Simulation summary

Crystal & Symmetry & System & Functional & Remark & Result \\
\hline
FeCoGeSi & P2$_{1}$, #4 & +1.5% biaxial strain in the (001) plane & rSCAN & doubtful & density of states within about 0.2 eV of the Fermi energy 0.304 states/eV per atom; spin polarization P close to the Fermi level -27.89 % \\
TaPF & P3m1 & +2% uniaxial strain along [1-100] & DFT (LDA) & - & density of states within about 0.2 eV of the Fermi energy 0.685 states/eV per atom; average Fermi velocity 3.564 10⁵ m/s; strain energy per atom 2.820 meV atom⁻¹; stress along the uniaxial loading direction (positive for tension) 2.743 GPa \\
In$_{4}$ISe$_{2}$S & Cm, #8 & - & DFT (LDA) & - & density of states within about 0.2 eV of the Fermi energy 0.448 states/eV per atom \\
Na3As-type trirubidium arsenide & P6$_{3}$/mmc, #194 & +2% biaxial strain in the (0001) plane, other dimensions held & DFT (PBE) & doubtful & density of states within about 0.2 eV of the Fermi energy 0.103 states/eV per atom \\
2H-niobium(IV) telluride & - & - & r²SCAN+D3(BJ) & - & density of states within about 0.2 eV of the Fermi energy 0.984 states/eV per atom; isotropic shear modulus μ (Hill approximation) 20.67 GPa; Hill-averaged Young's modulus 52.23 GPa; second-order elastic constant C$_{11}$ 100.5 GPa; second-order elastic constant C$_{12}$ 28.56 GPa; second-order elastic constant C$_{13}$ 11.37 GPa \\
NbSSe & - & nanosheet, -0.75% biaxial strain in its plane & DFT (r2SCAN) & - & density of states within about 0.2 eV of the Fermi energy 0.899 states/eV per atom; strain energy per atom 1.810 meV atom⁻¹; average in-plane stress σ$_{2D}$ (+ tensile, − compressive) -1.075 N/m \\
HfSnZr$_{2}$Te$_{8}$ & - & nanosheet & DFT (PBEsol) & doubtful & density of states within about 0.2 eV of the Fermi energy 0.303 states/eV per atom \\
Au$_{2}$In & P6$_{3}$/mmc, #194 & at 15 GPa & DFT (r2SCAN) & - & density of states within about 0.2 eV of the Fermi energy 0.201 states/eV per atom \\
β-MoGe2 & I4/mmm & +1% biaxial strain in the (001) plane, other dimensions held & DFT (PBEsol) & - & density of states within about 0.2 eV of the Fermi energy 0.231 states/eV per atom; average Fermi velocity 3.896 10⁵ m/s; strain energy per atom 3.871 meV atom⁻¹; mean in-plane normal stress in the tension-positive convention 4.271 GPa \\
CsCl-type TiPd & - & - & DFT (PBE) & - & density of states within about 0.2 eV of the Fermi energy 1.612 states/eV per atom; average Fermi velocity 3.427 10⁵ m/s \\
LiMgH$_{2}$ & P4/mmm, #123 & at 10 GPa & DFT (r2SCAN) & - & density of states within about 0.2 eV of the Fermi energy 0.183 states/eV per atom; average Fermi velocity 6.887 10⁵ m/s \\
TiTa & Pm-3m, #221 & - & DFT (r2SCAN) & - & density of states within about 0.2 eV of the Fermi energy 1.970 states/eV per atom; average Fermi velocity 3.768 10⁵ m/s \\
ScTaN$_{2}$ & P6$_{3}$/mmc, #194 & - & DFT (PBEsol) & - & density of states within about 0.2 eV of the Fermi energy 0.018 states/eV per atom \\
ordered In$_{0.8}$Al$_{0.2}$P$_{0.2}$Sb$_{0.8}$ & P4mm, #99 & - & RPBE & - & density of states within about 0.2 eV of the Fermi energy 0.439 states/eV per atom \\
Fe2Co3Ni3 & P-4m2 & +3% shear strain between [110] and [001] & DFT (PBEsol) & - & density of states within about 0.2 eV of the Fermi energy 0.760 states/eV per atom; spin polarization P close to the Fermi level -54.49 %; maximum site-projected spin moment 2.679 μ_B; strain energy per atom 5.098 meV atom⁻¹; tangential stress 5.094 GPa \\
TiIrCo2Si4 & Pm & - & DFT (PBEsol) & - & density of states within about 0.2 eV of the Fermi energy 0.709 states/eV per atom \\
fcc palladium & - & +1% uniaxial strain along [111] & RPBE & - & density of states within about 0.2 eV of the Fermi energy 2.307 states/eV per atom; average Fermi velocity 2.585 10⁵ m/s; strain energy per atom 0.775 meV atom⁻¹; stress along the uniaxial loading direction (positive for tension) 1.487 GPa \\
delta-Sb$_{2}$Te & - & +0.5% biaxial strain in the (0001) plane & r²SCAN+rVV10 & doubtful & density of states within about 0.2 eV of the Fermi energy 0.088 states/eV per atom \\
Ta$_{4}$N$_{5}$ & I4/m, #87 & +2% biaxial strain in the (110) plane & DFT (PBE) & - & density of states within about 0.2 eV of the Fermi energy 0.177 states/eV per atom \\
AuPdSn$_{2}$ & P-3m1, #164 & - & r²SCAN+SOC & - & density of states within about 0.2 eV of the Fermi energy 0.335 states/eV per atom; average Fermi velocity 10.02 10⁵ m/s \\
NbMoTe$_{4}$ & P-6m2, #187 & +1.2% biaxial strain in the (0001) plane & rev-vdW-DF2 & - & density of states within about 0.2 eV of the Fermi energy 0.543 states/eV per atom; strain energy per atom 2.784 meV atom⁻¹; mean in-plane normal stress in the tension-positive convention 1.599 GPa \\
PtNiGe$_{2}$ & Pmn2$_{1}$, #31 & -3% uniaxial strain along [010], other dimensions held & DFT (PBEsol) & - & density of states within about 0.2 eV of the Fermi energy 0.327 states/eV per atom; strain energy per atom 11.31 meV atom⁻¹; stress along the uniaxial loading direction (positive for tension) -7.904 GPa \\
Ac2ZnPb & Fm-3m & - & DFT (LDA) & - & density of states within about 0.2 eV of the Fermi energy 0.955 states/eV per atom; average Fermi velocity 3.502 10⁵ m/s \\
FeCo$_{9}$ & Amm2, #38 & at 6 GPa & DFT (LDA) & - & density of states within about 0.2 eV of the Fermi energy 1.108 states/eV per atom; spin polarization P close to the Fermi level -35.39 %; maximum site-projected spin moment 2.134 μ_B \\